First-principles data

ReSTe (P-6m2), at 8 GPa by LDA (VWN) → DOS within ~0.2 eV of E$_F$ 0.780 states/eV per atom